Calculated properties

compound & space group & theory & lowest zone-centre optic mode frequency (negative when imaginary) [cm⁻¹] \\
\hline
rutile SnO2 & P42/mnm & AM05 & 61.47 \\